{"compound": "amorphous Al2O3 with 7.2 OH per nm²", "system": "F atom (in F5W; bonded to W) of the adsorbed product of the step O-H* + WF6 → O-WF5* + HF, coverage 0.90 per nm²", "method": "HSE06 ΔSCF on r²SCAN+rVV10 geometries", "remark": "not checked against measurements; one small patch, and a learned potential made the glass; the surface is metastable, as it has a lower form; the product may have lower forms; less sure, as electrons probably drifted into a level that the hole pulls down", "F 1s core-level shift (CLS) from the line of F bound to W in gas-phase WF6 [eV]": -3.04}
{"compound": "amorphous InZnO_x (In/Zn = 1/2)", "system": "O atom (bonded to 4 Zn; 3.28 Å from the defect) at an O vacancy holding one H (charge -1; as H on metal; the missing O was bonded to 5 Zn; nearest metals Zn at 1.8 Å, Zn at 1.9 Å, Zn at 2.1 Å, Zn at 2.2 Å and Zn at 2.3 Å)", "method": "HSE06 on r²SCAN geometries", "remark": "such values missed their lab check; a learned potential made the glass; it may ionize in a larger cell; metals trap two of the electrons, and in HSE06 such forms are almost never as stable as charge +1", "C_Q(¹⁷O) [MHz]": 2.76}
{"compound": "protolytic elimination of CH4 from Ga(CH3)2I + HI to form Ga(CH3)I2 in the gas phase", "method": "ωB97X-D3(BJ)", "length of the new gallium–iodine bond in the first reaction product [Å]": 2.46, "Mayer bond order between the newly bonded Ga and I atoms in the first product": 1.13, "Hirshfeld charge of Ga in the first product [e]": 0.40, "new H–C bond length in the second product [Å]": 1.10, "Mayer bond order (MBO) of the newly formed H–C bond in the second product": 1.00}
{"compound": "gas-phase dissociative electron attachment e⁻ + MnEt(CO)5 → MnEt(CO)4⁻ (rearranged) + CO", "method": "ωB97M-V//ωB97X-D3(BJ)", "remark": "not checked against measurements", "thermodynamic threshold energy at 0 K [eV]": -0.41}
{"compound": "monoclinic ZrO2", "space_group": "P21/c", "system": "F on O's site next to Nb on Zr's site, charge +1, spin 1/2, on the O site with 3 Zr at a mean 2.09 Å, about C1 symmetry, nucleus: Zr with 7 O at 2.05 to 2.31 Å, 3.5 Å from the atom with the most spin", "method": "DD-PBE0 on HSE06 geometries", "remark": "hardly checked against measurements for such a metal; the isotropic part is numerically unsure by about 3 MHz; the isotropic part lacks core polarization", "⁹¹Zr isotropic hyperfine coupling constant [MHz]": -5.04}
{"compound": "the reaction Rh(hfac)(CO)2* → Rh(CF3C(O)CC(CF3)O)(CO)2* + H* on Rh(100)", "system": "hfac: hexafluoroacetylacetonate", "method": "RPBE//rev-vdW-DF2", "remark": "this method puts whole depositions too far uphill", "energy change of the surface reaction, each species adsorbed on its own [eV]": 0.28}
{"compound": "reaction Hf(MeCp)N* → HfN* + (MeCp)* on Hf/N-terminated HfN(100)", "method": "harmonic transition-state theory on optB88-vdW//rev-vdW-DF2", "remark": "the same calculation in rev-vdW-DF2 missed its lab check on barriers; DFT didn't follow the whole path", "200 °C forward rate constant, log10(k/s⁻¹)": 2.4, "300 °C forward rate constant, log10(k/s⁻¹)": 4.2, "400 °C forward rate constant, log10(k/s⁻¹)": 5.5, "base-10 logarithm of the per-site reverse rate constant in s⁻¹ at 300 °C and unit coverages": 8.3}
{"compound": "one W interstitial in organosilicate glass (SiCOH) with one CH3 per Si", "system": "total charge +1, EF halfway between the band edges, sample mean over cells with the metal at each cell's lowest-energy site", "method": "PBEsol on r²SCAN geometries", "remark": "not checked against measurements; the glass is a bond-switching model", "solution energy with bulk tungsten as the reference state [eV]": 5.73, "E_sol (ref. free W atom) [eV]": -3.42}
{"compound": "CH3OH* → CH3* + OH* on CH2CHCH2/Mo(321) (CH2CHCH2 precoverage = 2.7 nm⁻²)", "system": "1.11 nm² surface supercell", "method": "harmonic transition-state theory on optB88-vdW//rev-vdW-DF2", "remark": "the same calculation in rev-vdW-DF2 missed its lab check on clean surfaces' barriers; a structure isn't fully relaxed", "200 °C forward rate constant, log10(k/s⁻¹)": 7.3, "300 °C forward rate constant, log10(k/s⁻¹)": 8.6, "400 °C forward rate constant, log10(k/s⁻¹)": 9.6, "base-10 logarithm of the per-site reverse rate constant in s⁻¹ at 300 °C and unit coverages": -9.6}
{"compound": "rutile TiO2 with 2 Ga for Ti and 1 W for Ti in 16 formula units", "system": "lowest arrangement found, stress-free, space group Fmm2", "method": "LDA", "remark": "not checked against measurements", "calculated electronic band gap [eV]": 1.87}
{"compound": "amorphous In-Zn oxide (In:Zn = 2:1)", "system": "In atom (bonded to 6 O at 2.13 to 2.35 Å) (the lower in coupling of 2 such), defect-free, quenched sample 3", "method": "r²SCAN with semicore states", "remark": "such values missed their lab check, which had only other elements; a learned potential made the glass", "C_Q(¹¹⁵In) [MHz]": -192}
{"compound": "initially clean W(110) surface with Cl at a coverage of 4.7 × 10¹⁴ cm⁻²", "system": "recoil ejection of W from the surface, out-of-plane outward kick to W, surface bonds 10 W-W and 2 W-Cl, 1.83 Å below the highest atom, 0.85 nm² cell, T 0 K", "method": "r²SCAN+rVV10 on r²SCAN geometries", "remark": "the same calculation in r2SCAN missed its lab check on differences between elements' cohesive energies; the free atom's calculated spin isn't the real one's", "rigid dissociation energy for loss of neutral W (no atoms relaxed) [eV]": 9.73}
{"compound": "amorphous In-Ga-Zn oxide (In:Ga:Zn = 2:1:1)", "system": "In atom (bonded to 7 O; 2.95 Å from the defect) at interstitial H (charge -1; as a hydroxyl; nearest metals Ga at 2.2 Å, Zn at 2.3 Å, In at 2.4 Å, In at 3.0 Å and In at 3.0 Å)", "method": "r²SCAN", "remark": "not checked against measurements; a learned potential made the glass; it may ionize in a larger cell; metals trap two of the electrons, and in HSE06 such forms are almost never as stable as charge +1; without the cell's charged background, about 0.2 eV higher per unit of positive charge; with the core hole its sign may differ", "ΔEB(In 1s, initial state) with respect to the pristine-film In average [eV]": 0.35, "initial-state indium 1s core-electron binding energy minus that of the same atom without the defect [eV]": 0.20}
{"compound": "an extra Zn atom in amorphous WO3", "system": "charge +2, mean over cells", "method": "DD-PBE0 on r²SCAN geometries", "remark": "not checked against measurements; a learned potential made the glass; may be too low, as a lower state was found; a lower path may be missing", "diffusion barrier for 10 Å of travel starting at the global-minimum site [eV]": 1.67}
{"compound": "magnesium oxide", "system": "pair made of Li substituting for Mg and the O vacancy, charge 0, spin 1/2, about C4v symmetry, nucleus: O with 6 Mg at 2.09 to 2.13 Å, 2.09 Å from the atom with the most spin, mean of 4 alike", "method": "HSE", "l = 1 component of the spin population in the atom's PAW sphere [electrons]": 0.015}
{"compound": "cubic scandium oxide", "system": "Ru substituting for Sc, at the 8a Wyckoff position, CN = 6 (O), d_avg = 2.12 Å, Δμi = 0 for all exchanged species, referenced to the pure elements", "method": "HSE", "remark": "a hybrid suits this metal reservoir poorly; not checked against measurements", "formation energy at the VBM for charge state -3 [eV]": 22.05}
{"compound": "the reaction AlH2(Cp)* → AlH2* + (Cp)* on Al-terminated D023-ZrAl3(110)", "method": "optB88-vdW//rev-vdW-DF2", "remark": "the same calculation in rev-vdW-DF2 missed its lab check", "Ea from the adsorbed reactant [eV]": 0.58, "transition-state level on the energy profile, with the gas-phase reactant as zero [eV]": -1.82}
{"compound": "wurtzite AlN", "space_group": "P63mc", "system": "Li on Al's site next to Mg on Al's site, charge -1, spin 1, about Cs symmetry, nucleus: N with 2 Al at 1.85 Å, 1 Mg at 2.02 Å and 1 Li at 2.15 Å, with the most spin", "method": "r²SCAN on HSE06 geometries", "remark": "in a test radical the isotropic part was over 25% off the all-electron value", "¹⁴N Fermi contact hyperfine constant [MHz]": 20.1, "¹⁴N dipolar HFCC A_dip (A∥ = A_iso + 2A_dip) [MHz]": 16.5}
{"compound": "amino-functionalized (001) facet of monoclinic-phase HfO2, carrying 3.8 NH2 bridges and 3.8 OH bridges per nm²", "system": "O atom (bonded to Ru; one of 3 alike) of intact adsorbed RuO4, surface coverage 0.95 nm⁻²", "method": "r²SCAN ΔSCF on r²SCAN+rVV10 geometries", "remark": "not checked against measurements; the surface is metastable, as it has a lower form", "initial-state term of ΔEB(O 1s) relative to O attached to Ru in RuO4 gas [eV]": -0.31}
{"compound": "amorphous Ga2O3", "system": "O atom (of a hydroxyl; neighbours Ga at 1.96 Å (which has 5 O), Ga at 1.97 Å (6 O), Ga at 2.33 Å (5 O); H at 0.966 Å; 0.97 Å from the defect) at interstitial H (charge -1; as a hydroxyl; nearest metals Ga at 2.5 Å, Ga at 2.6 Å, Ga at 2.9 Å, Ga at 3.2 Å and Ga at 3.2 Å)", "method": "r²SCAN", "remark": "such values missed their lab check; a learned potential made the glass; it may ionize in a larger cell; metals trap two of the electrons", "C_Q(¹⁷O) [MHz]": -7.09, "EFG tensor asymmetry": 0.67}
{"compound": "TiRu", "space_group": "Pm-3m", "system": "V_Ru–C complex, C adjacent to 1 Ru and 4 Ti, including the cost of creating the vacancy, diamond as C source, elemental reservoir for the removed Ru", "method": "r²SCAN", "remark": "not checked against measurements", "solution energy E_sol excluding zero-point energy [eV]": 3.34}
{"compound": "O-vacancy center plus extra F in the near-interface region of the Si4O5N2/Si(001) structure", "system": "at a depth of 0.6 Å in the Si from interface 2", "method": "r²SCAN", "remark": "one site in one model; a nearby site is lower; a lower state of another sort isn't counted; not checked against measurements", "energy released on trapping interstitial fluorine from 5.3 Å inside the silicon (positive if bound, Fermi energy at the silicon valence band top) [eV]": 1.37, "energy released on capture of an interstitial F atom from 5.3 Å inside the Si with the Fermi level midway between the VBM and CBM of Si [eV]": 1.51, "energy gained on trapping F from an interstitial site 5.3 Å deep in the Si with EF at the bottom of the Si conduction band [eV]": 1.79}
{"compound": "reduced-density amorphous InGaZnO4 (ρ = 5.53 g cm⁻³)", "system": "Zn atom (bonded to 4 O; 3.77 Å from the defect) at interstitial H (charge +1; as a hydroxyl; nearest metals Ga at 2.3 Å, Zn at 2.4 Å, Zn at 2.5 Å, Zn at 2.5 Å and Ga at 2.9 Å)", "method": "r²SCAN", "remark": "such values missed their lab check; a learned potential made the glass; the sign means little, as η is near 1", "C_Q (e²qQ/h) of ⁶⁷Zn [MHz]": -28.4, "EFG tensor asymmetry": 0.96}
{"compound": "clean Al(111) single-crystal surface", "system": "ordered monolayer of the carboxylic acid C13H26O2 (R-COOH → RCOO* + ½ H2, R = dodecyl), molecular coverage 4.15 nm⁻², 2 per periodic cell", "method": "BEEF-vdW on rev-vdW-DF2 geometries", "remark": "not checked against measurements; a thicker slab binds a little more weakly", "reaction energy per molecule relative to the uncoated surface and gas-phase molecules (negative = favorable) [eV]": -2.41}
{"compound": "amorphous In-Ga-Zn oxide (In:Ga:Zn = 3:2:1)", "system": "O atom (bonded to 2 In and 1 Ga; 1.96 Å from the defect) at an O vacancy (charge +2; the missing O was bonded to 1 In and 2 Ga; nearest metals In at 2.3 Å, Ga at 2.3 Å, Ga at 2.4 Å, In at 2.9 Å and In at 3.4 Å)", "method": "r²SCAN", "remark": "not checked against measurements; a learned potential made the glass; includes a lasting rearrangement of the glass; without the cell's charged background, about 0.2 eV higher per unit of positive charge; with the core hole its sign may differ", "ΔEB(O 1s, initial state) with respect to the pristine-film O average [eV]": 0.07, "initial-state oxygen 1s core-electron binding energy minus that of the same atom without the defect [eV]": 0.54}
{"compound": "HfO2 (amorphous) contacted on both sides by Ti3AlC(001)", "system": "Al atom (bonded to 1 H at 1.78 Å, 1 O at 1.97 Å and 4 Ti at 2.74 to 2.88 Å; bonded to the added H; in the electrode's outer plane) at interstitial H (0.9 Å outside the electrode's outer plane) in a stack", "method": "r²SCAN ΔSCF", "remark": "atoms' shifts narrowly missed their lab check; one small model of the interface; the stack's own moments are left out", "Al 2p BE (vs. EF, calibrated to one measured line) [eV]": 72.82}
{"compound": "amorphous In-Zn oxide (In:Zn = 1:3)", "system": "O atom (neighbours Zn at 1.91 Å (which has 3 O), In at 2.11 Å (6 O), Zn at 2.13 Å (4 O), Zn at 2.18 Å (4 O); 2.73 Å from the defect) at an O vacancy (charge +2; the missing O was bonded to 4 Zn; nearest metals Zn at 1.5 Å, Zn at 1.9 Å, Zn at 2.8 Å, Zn at 2.9 Å and Zn at 3.0 Å), 1 eV broadening, energy scale calibrated to ZnO's measured peak", "method": "r²SCAN with half a core hole", "remark": "such values missed their lab check; a learned potential made the glass; includes a lasting rearrangement of the glass", "O K-edge absorption onset at a cross section of 0.25 Mb [eV]": 531.56, "centroid energy of the O K-edge absorption spectrum between 528 and 548 eV [eV]": 538.25, "O K-edge XAS peak position (1st of 2 peaks) [eV]": 534.9, "O K-edge absorption peak energy (2nd of 2 peaks) [eV]": 544.9}
{"compound": "an antiparallel bilayer of MgBr2 on GaSe midway between AbbA BaC and AbbA CbA stacking", "system": "sites lettered from the bottom, anions in capitals, strained to a common lattice", "method": "HSE06-D3(BJ) on r²SCAN+rVV10 geometries", "remark": "not checked against measurements", "electrostatic potential of the top vacuum region relative to the bottom one [mV]": 78.4}
{"compound": "the aqueous cleavage of the Si-O bond of Si(OH)2F-OH by water (helped by H3PO4)", "system": "3 further explicit waters, etchant at 1 mol/L, associative path", "method": "PBE0-D3(BJ)/SMD//B3LYP-D4", "remark": "this method missed its lab check", "Gibbs free energy of activation ΔG‡ at 25 °C for the greatest climb from the reactants or any previously reached minimum [kJ mol⁻¹]": 51.7, "log10 of the pseudo-first-order Eyring rate constant per bond in s⁻¹ at 25 °C and 1 mol/L etchant": 3.7}
{"compound": "reaction Ti(N(CH3)2)2Cl2* → Ti(N(CH3)2)2Cl* + Cl* on Si-terminated C54-TiSi2(111) precovered with 8.8 Cl per nm²", "system": "1.36 nm² surface supercell", "method": "harmonic transition-state theory on optB88-vdW//rev-vdW-DF2", "remark": "the same calculation in rev-vdW-DF2 missed its lab check on clean surfaces' barriers; the barrier may be too high, as the path starts above the reactants' lowest state; the saddle has no imaginary mode on a rigid slab; the surface itself rearranges; counts from the reactant's rearranged layer; the top may be too high, as its layer is in a higher form than the reactant's; the search may have missed a lower arrangement of the layer; may include a further rebuilding of the surface; may be too fast, as any rise to the separated fragments isn't counted", "base-10 logarithm of the reaction probability per incident gas molecule at 300 °C, if not blocked by the layer": -17.0}
{"compound": "reaction of F⁻ with the Si(SiH3)3–Br cluster model of halogen-etched Si that breaks the Si–Br bond in water", "system": "no further explicit solvent waters, etchant at 1 M, direct pathway, no adduct", "method": "DLPNO-CCSD(T)/CBS//B3LYP-D4 plus ωB97M-V/SMD solvation", "remark": "this method missed its lab check; rough, as its top isn't a saddle; with so few waters the barrier may be far off", "Gibbs free energy of activation ΔG‡ at 25 °C for the greatest climb from the reactants or any previously reached minimum [kJ mol⁻¹]": 21.6, "log10 of the pseudo-first-order Eyring rate constant per bond in s⁻¹ at 25 °C and 1 mol/L etchant": 9.0}
{"compound": "S at a subsurface interstitial site of Si-terminated MnP-structured RhSi(011)", "system": "b<a<c axes, S at 1.3 atoms per nm², lowest-energy site in the 0–2.15 Å depth range", "method": "rev-vdW-DF2", "remark": "metastable, as a structure with a displaced host atom lies over 1 eV lower", "S height above the topmost atoms of the clean surface [Å]": -2.06, "d_min(S–Si) [Å]": 2.10, "d_min(S–Rh) [Å]": 2.20, "q_Bader(S) [e]": -0.76}